Computed values

w-AlN, Zr(Al)-V(Al) complex, charge 0, spin 1, about Cs symmetry, nucleus: N with 4 Al at 1.89 to 1.90 Å, 2.89 Å from the atom with the most spin, mean of 2 alike
functional: DD-PBE0 on HSE06 geometries
isotropic ¹⁴N hyperfine coupling a: 2.05 MHz
axial ¹⁴N hyperfine coupling b (A∥ = a + 2b): 1.12 MHz
quadrupole coupling eQVzz/h of ¹⁴N: -0.03 MHz
net spin on the atom (in its Voronoi cell): 0.037 electrons